Calculated properties

Formula  Space group  Case  Theory  Remark  Result
N2H4 adsorbed on Ru(10-15) precovered with 1.2 dmbd per nm²  -  1.69 nm² cell, dmbd: 2,3-dimethylbutadiene  rev-vdW-DF2  this method missed its lab check on clean surfaces  adsorption energy ΔE_ads (exothermic negative) -1.87 eV
monoclinic zirconium oxide  P21/c, monoclinic  Au on the Zr site, charge +2, spin 1/2, about C1 symmetry, nucleus: O with 1 Au at 2.07 Å and 3 Zr at 2.25 to 2.61 Å, 2.56 Å from the atom with the most spin  DFT-HSE06  -  p-projected spin magnetization within the atom's PAW sphere 0.051 electrons
α-aluminium oxide  -  Mo on the Al site, overall spin moment 1 μB when the defect charge is -2, 0 μB when it is -3  HISS  such values missed their lab check  emission linewidth at 0 K for hole capture by the -3 charge state 0.73 eV
β-Ga2O3  C2/m  S on O's site next to Zn on Ga's site, in its lowest form at each charge  DD-r2SCAN  its two charges lie on unlike sites or axes; not checked against measurements  (3+/1+) transition level above the valence band 2.33 eV; pressure coefficient of ε(+3/+1) − E_V -20 meV/GPa; rate of change with pressure of E_C − E_T for the (+3/+1) level 65 meV/GPa
P6_3mc ZnO with a substitutional Bi_Zn concentration of 5.9×10²⁰ cm⁻³ (1.39% of Zn sites)  -  periodically doped with neutral impurities, r2SCAN cell parameters from before doping, excluding SOC  LAK on r2SCAN geometries  the same calculation in HSE06 missed its lab check  Fermi level relative to the valence band maximum 2.363 eV; doping-induced increase in optical bandgap 0.989 eV; electron conductivity effective mass 0.423 m_0; unscreened plasma energy ħω_p 1.38 eV
bare (110)-oriented Mo  -  band of the antisymmetric C-H stretch of CH3 bonded to Mo and Si (2 modes per cell) at the reacting site after the step SiMe3(NMe2) → SiMe3* + NMe2*, in-plane cell area of 1.1 nm²  r2SCAN+rVV10  such values missed their lab check in r2SCAN+rVV10; the product may have lower forms  intensity-weighted centroid of the harmonic frequencies 3096 1/cm; anharmonic wavenumber estimated from a Morse potential 2965 1/cm; harmonic wavenumber after deuteration (H → D) 2294 1/cm
lead adatom on platinum (100)  -  -  r2SCAN+rVV10  -  place-exchange energy with a surface atom 0.760 eV
amorphous multicomponent oxide with In, Ga and Zn cations in a mole ratio of 3:2:1  -  Zn atom (bonded to 4 O and 1 H; to 5 O without the defect; 1.76 Å from the defect) at an O vacancy with one H 2.9 Å away (charge -1; as H on metal; the missing O was bonded to 1 In, 1 Ga and 2 Zn; the metals nearest to the vacant site are Ga at 1.7 Å, In at 1.9 Å, Zn at 2.2 Å, Zn at 2.3 Å and In at 3.6 Å)  HSE06 on r2SCAN geometries  such values missed their lab check; a learned potential made the glass; it may ionize in a larger cell; metals trap two of the electrons, and in HSE06 such forms are almost never as stable as charge +1  ⁶⁷Zn quadrupolar coupling constant C_Q 12.6 MHz
rutile (titania)  -  Tc on the Ti site, charge 0, spin 3/2, about D2h symmetry, nucleus: Tc with 6 O at 1.99 to 2.00 Å, part of the defect and with the most spin  DD-PBE0 on HSE06 geometries  transition-metal guests' couplings missed their lab check; the orbital term is left out, and may be large  a_iso for technetium-99 -301 MHz; ⁹⁹Tc dipolar hyperfine constant b (A∥ = a + 2b) 3.88 MHz
Ge(111) with one H on each top Ge atom  -  etch step (*Ge)3GeBr + Br(g) → (*Ge)2GeBr2 + *Ge• (Br• breaking the Ge-Ge back bond), surface area of 1.25 nm² per cell  rev-vdW-DF2//r2SCAN+rVV10  r2SCAN+rVV10 missed its lab check on barriers; a barrierless path may exist; its electronic state is in doubt; semilocal DFT tends to lower or remove radicals' barriers; the products lie above the transition state; the saddle covers only part of the step; the saddle may be that of another motion  E_TS − E_IS 0.09 eV; overall activation energy, taken as the largest climb from any state to a later one 0.41 eV
Ruddlesden-Popper form of Ca4Hf3O10  -  (001) film, 0% epitaxial strain, P21/c structure  DFT (LDA)  not checked against measurements; the Ruddlesden-Popper cell can't hold tilts that may lower it  strain energy relative to the unstrained cell 52.9 meV per formula unit; mean biaxial stress (negative if compressive) -0.2 GPa
amorphous La2Si2O7  -  reaction Si-O + NH3 → Si-NH2 + H-O of one molecule with one Si-O bond, at one 1.71 Å bond picked as typical, with the attacked Si bonded to 4 O, and the leaving O to 2 Si and 1 La at angles of 88° and 127° to the bond  PBE0-D3(BJ) on r2SCAN+rVV10 geometries  a learned potential made the glass; the highest of 2 saddles; a higher saddle may lie on the way  calculated E_g (Γ point, TS) 6.68 eV
bare C54-TiSi2(001)  -  C atom (bonded to N and 3 C; one of 2 alike) of intact adsorbed SiH2(NHtBu)2, coverage 0.64 per nm²  RPBE ΔSCF on r2SCAN+rVV10 geometries  its lab check passed, but had no case like this; the thin slab distorts; the surface is metastable, as it has a lower form; at best metastable, as a reacted form is lower; the hole is probably overscreened in this small cell  C 1s core-level binding energy (CLBE, Fermi-level reference, aligned to one measured peak) 286.85 eV
gas-phase dissociative ionization e⁻ + Mg(NMe2)(OH) → Mg(OH) + NMe2⁺ (rearranged) + 2 e⁻  -  -  r2SCAN-D4//ωB97X-D3(BJ)  not checked against measurements  E_th (thermochemical, 0 K) 8.53 eV
amorphous HfO2/amorphous InGaZnO4 heterostructure  -  O atom (bonded to 2 Ga at 1.84 to 1.88 Å and 1 In at 2.07 Å; 4.5 Å from the defect's centre; 4.3 Å into the amorphous InGaZnO4 from the other interface) at an O vacancy (charge +2; 6.5 Å into the amorphous InGaZnO4 from the interface) in a stack  DFT-HSE06  one small model of the interface  ground-state intrinsic atomic orbital charge q_IAO of O -0.83 e
SiO2 on Si3N4  -  Si atom (bonded to 3 O at 1.63 to 1.65 Å and 1 N at 1.71 Å; 0.0 Å from the defect's centre; 1.0 Å into the amorphous Si3N4 from the interface) at a regular Si atom (as a self-trapping site) (charge -2; 1.0 Å into the amorphous Si3N4 from the interface) in a stack  PBEsol ΔSCF on HSE06 geometries  atoms' shifts narrowly missed their lab check; one small model of the interface; a lower structure may be missing; the frozen core made Si's shifts 12% too large in test molecules  Si 2p CLS vs. the same atom with the defect absent -1.20 eV; initial-state component of the Si 2p CLS vs. the same atom in the defect-free cell -1.15 eV; final-state (screening) contribution to the Si 2p binding energy shift relative to the same atom in the defect-free structure -0.05 eV
the gas-phase ligand exchange IrCl3 + AlH(CH3)2 → IrHCl2 + Al(CH3)2Cl  -  -  r2SCAN-D4//ωB97X-D3(BJ)  not checked against measurements; strong spin-orbit coupling is left out  enthalpy change of the reaction at 298 K -192.0 kJ/mol
the aqueous cleavage of the Ge-Ge bond of Ge(OH)F2-GeH3 (a cluster model of germanium) by OH⁻  -  3 further explicit waters, etchant at 1 mol/L, associative path  ωB97M-V/SMD//B3LYP-D4  this method missed its lab check; the change with temperature is unreliable; ωB97M-V's barriers for Ge and SiGe are far above those from measured etch rates  maximum Gibbs energy rise from the reactants or any minimum to a later transition state at 80 °C 128.4 kJ/mol; log10 of the Eyring rate constant per bond (s⁻¹) at 80 °C and 1 M etchant -6.1
low-density amorphous structure of InGaZnO4 at 5.24 grams per cubic centimetre  -  Zn atom (bonded to 4 O; 1.80 Å from the defect) at an O vacancy (charge +2; the missing O was bonded to 1 In, 1 Ga and 1 Zn; nearest metals Zn at 1.8 Å, In at 2.3 Å, Ga at 2.5 Å, Ga at 3.5 Å and In at 4.0 Å)  DFT-r2SCAN  such values missed their lab check; a learned potential made the glass; includes a lasting rearrangement of the glass  ⁶⁷Zn quadrupolar coupling constant C_Q -22.3 MHz; EFG asymmetry parameter η 0.84
thermal ALD of CoAl on Al/Co-terminated CoAl(110) from Co(tmeda)Cl2, then Al(C2H5)3  -  doses: 10 Pa for 2 s then 100 Pa for 10 s, with 5 s purges, tmeda: tetramethylethylenediamine  a mean-field microkinetic model on rev-vdW-DF2 (worse than guessing on published processes)  this model missed its lab check; the model has no sink for the precursor's carbon, so any that stays limits growth; no growth of CoAl, with solid C favoured; that may be false, as this functional puts deposition too far uphill  net areal density of Al atoms added per cycle at 100 °C 0.0054 atoms/nm²; net areal density of Co atoms added per cycle at 100 °C 0.00 atoms/nm²
single Ta adatom on suspended single-layer 1H-MoS2 containing one S vacancy in its upper face, at 2% biaxial tension  -  -  RPBE on r2SCAN+rVV10 geometries  the same calculation in r2SCAN+rVV10 missed its lab check  depth of the deepest binding site below the free-atom energy (positive if bound) 5.50 eV; saddle-point energy for permeation relative to the free atom -2.50 eV; energy of the lowest-energy site referenced to the adatom on the pristine sheet -2.93 eV; relative energy of the pass-through transition state (zero: adatom on pristine sheet) 0.07 eV
4H-SiC(0001) with one OH on every top-layer Si atom  -  ordered monolayer of the silanetriol C12H12O3Si (O-H* + R-Si(OH)3 → O-Si(OH)2R* + H2O, R = biphenyl-4-yl), areal density 4.07 nm⁻², 2-molecule supercell  rev-vdW-DF2  this kind of calculation missed its lab check; on the hexagonally stacked one of this polytype's two terraces; such tilts were far too large; the silanes aren't cross-linked  average inclination of the tails to the substrate normal 29.5 °
sixth intermediate in the aqueous cleavage of the Si-N bond of Si(OSiH3)(NH2)2-NHSiH3 (a cluster model of silicon oxynitride) by H3PO4 with H3O⁺  -  3 further explicit waters, etchant at 1 mol/L, its parts already together, associative path; at this point: adduct  ωB97M-V/SMD//B3LYP-D4  -  Si-N WBO (bond to leaving group) 0.46; charge of the central Si in Knizia's intrinsic atomic orbital scheme 1.76 e; leaving N atom charge (IAO) -0.93 e
gas-phase dissociative electron attachment e⁻ + NbF5(OMe2) → NbF4(OMe2) + F⁻  -  -  B2GP-PLYP-D3(BJ)//ωB97X-D3(BJ)  not checked against measurements  E_th (thermochemical, 0 K) 2.07 eV